{"compound": "N1 O7 Ti1 V1", "space_group": "Pcca, No. 54", "method": "r²SCAN+rVV10", "net magnetization [μB/atom]": 0.00}
{"compound": "Bi2 O5 S1", "space_group": "I4_1/a, No. 88", "method": "r²SCAN+rVV10", "net magnetization [μB/atom]": 0.00}
{"compound": "Fe2 Mn1 O4", "space_group": "P-3m1, No. 164", "experiment": "Fe2 Mn1 O4 (spinel, Fd-3m): saturation moment per atom = 0.657 μB (0 K)", "method": "r²SCAN+U+rVV10", "net magnetization [μB/atom]": 0.00}
{"compound": "Na2 O6 Sn1 Te1", "space_group": "P2_1/c, No. 14", "method": "r²SCAN", "net magnetization [μB/atom]": 0.00}
{"compound": "NaPF6", "space_group": "Fm-3m", "method": "r²SCAN", "net magnetization [μB/atom]": 0.00}
{"compound": "Ba2 Mg1 N3 Sm1", "space_group": "Pc, No. 7", "method": "r²SCAN", "remark": "4f moments left out", "net magnetization [μB/atom]": 0.00}
{"compound": "C1 Pm3 Tl1", "space_group": "Pm-3m, No. 221", "method": "r²SCAN+rVV10", "remark": "4f moments left out", "net magnetization [μB/atom]": 0.00}
{"compound": "I3 Li6 N1", "space_group": "Fm-3m, No. 225", "method": "r²SCAN", "net magnetization [μB/atom]": 0.00}
{"compound": "Ca2 P4 Pt1", "space_group": "P2_1/c, No. 14", "method": "r²SCAN", "net magnetization [μB/atom]": 0.00}
{"compound": "cubic perovskite NaSbO3", "method": "r²SCAN", "net magnetization [μB/atom]": 0.00}
{"compound": "Fe5 Gd1 Hf4", "space_group": "P4/mmm, No. 123", "method": "r²SCAN", "remark": "the magnetic order is undecided", "net magnetization [μB/atom]": 0.39}
{"compound": "As1 Fe1 Ga1 O3 Sr2", "space_group": "P4/nmm, No. 129", "method": "r²SCAN", "net magnetization [μB/atom]": 0.00}
{"compound": "Ni5O8", "space_group": "R-3m", "method": "r²SCAN+U", "net magnetization [μB/atom]": 0.00}
{"compound": "Ru1 Si6 V2", "space_group": "Cccm, No. 66", "method": "r²SCAN", "net magnetization [μB/atom]": 0.00}
{"compound": "Ca1 Te4 Y2", "space_group": "P2/m, No. 10", "method": "r²SCAN+rVV10", "net magnetization [μB/atom]": 0.00}
{"compound": "ScWGe2", "space_group": "Cmmm", "method": "r²SCAN", "net magnetization [μB/atom]": 0.00}